DFT results

- LaAu2Zn [Cmcm]: r2SCAN unscreened plasma energy of free electrons 4.29 eV, least unscreened plasma energy over polarisations 4.02 eV, lowest plasmon 10.04 eV, plasmonic quality −ε1/ε2 at 633 nm 0.72, sunlight absorbed by an opaque piece 33 %, daylight through a 10 nm film 36 %
- Mg2TaNb3N6 [C2/m]: r2SCAN unscreened plasma energy of free electrons 1.84 eV, least unscreened plasma energy over polarisations 1.38 eV, lowest plasmon 15.59 eV, plasmonic quality −ε1/ε2 at 633 nm 0.06, sunlight absorbed by an opaque piece 44 %, daylight through a 10 nm film 28 %
- Pt2RhSb [Cmmm]: r2SCAN unscreened plasma energy of free electrons 3.55 eV, least unscreened plasma energy over polarisations 2.92 eV, lowest plasmon 22.56 eV, sunlight absorbed by an opaque piece 42 %, daylight through a 10 nm film 11 %, width of hyperbolic range 0.00 eV
- LaAu2Ga2 [I4/mmm]: r2SCAN unscreened plasma energy of free electrons 5.40 eV, least unscreened plasma energy over polarisations 4.12 eV, lowest plasmon 13.10 eV, plasmonic quality −ε1/ε2 at 633 nm 0.56, sunlight absorbed by an opaque piece 37 %, daylight through a 10 nm film 30 %
- Sc2Zn15Al2 [R-3m]: r2SCAN unscreened plasma energy of free electrons 4.15 eV, least unscreened plasma energy over polarisations 3.89 eV, lowest plasmon 12.99 eV, sunlight absorbed by an opaque piece 36 %, daylight through a 10 nm film 12 %, width of hyperbolic range 0.00 eV
- BaV2As2 [I4/mmm]: r2SCAN unscreened plasma energy of free electrons 2.73 eV, least unscreened plasma energy over polarisations 1.79 eV, lowest plasmon 11.64 eV, sunlight absorbed by an opaque piece 62 %, daylight through a 10 nm film 47 %, width of hyperbolic range 0.00 eV
- HoPdGa [Pnma]: r2SCAN unscreened plasma energy of free electrons 4.00 eV, least unscreened plasma energy over polarisations 3.20 eV, lowest plasmon 13.59 eV, plasmonic quality −ε1/ε2 at 633 nm 0.48, sunlight absorbed by an opaque piece 39 %, daylight through a 10 nm film 36 %
- Fe2GaSi [P4/mmm]: r2SCAN unscreened plasma energy of free electrons 5.19 eV, least unscreened plasma energy over polarisations 4.87 eV, lowest plasmon 22.19 eV, sunlight absorbed by an opaque piece 49 %, daylight through a 10 nm film 26 %, width of hyperbolic range 0.00 eV
- LaScCu2Sn2 [P-3m1]: r2SCAN unscreened plasma energy of free electrons 2.80 eV, least unscreened plasma energy over polarisations 1.93 eV, lowest plasmon 13.16 eV, sunlight absorbed by an opaque piece 52 %, daylight through a 10 nm film 29 %, width of hyperbolic range 0.00 eV
- IrPd5 [P-6m2]: r2SCAN unscreened plasma energy of free electrons 5.83 eV, least unscreened plasma energy over polarisations 4.59 eV, lowest plasmon 8.05 eV, plasmonic quality −ε1/ε2 at 633 nm 0.62, sunlight absorbed by an opaque piece 26 %, daylight through a 10 nm film 19 %
- Sr2ZnIn [Fm-3m]: r2SCAN unscreened plasma energy of free electrons 4.67 eV, lowest plasmon 7.37 eV, plasmonic quality −ε1/ε2 at 633 nm 0.29, sunlight absorbed by an opaque piece 36 %, daylight through a 10 nm film 31 %, mean interband ε2 from 800 to 2500 nm 20
- Sc2WRu3 [P-3m1]: r2SCAN unscreened plasma energy of free electrons 3.95 eV, least unscreened plasma energy over polarisations 3.87 eV, lowest plasmon 10.66 eV, sunlight absorbed by an opaque piece 43 %, daylight through a 10 nm film 13 %, width of hyperbolic range 0.00 eV